When the (203) facet of Mg3Ga2Ge3 (Pnma, orthorhombic) is calculated with r2SCAN, the surface energy is 0.7 J/m².
When the (010) facet of Hf3TaGa2 (Fmm2, orthorhombic) is calculated with r2SCAN, the surface energy is 2.5 J/m².
When the (100) facet of La4Sb3O4 (Amm2, orthorhombic) is calculated with r2SCAN+rVV10 (remark: perhaps lowered by a distortion), the surface energy is 0.9 J/m².
We ran r2SCAN+rVV10 on the (213) surface of Gd4PbSb2 (I-42d) and found that its surface energy is 1.2 J/m².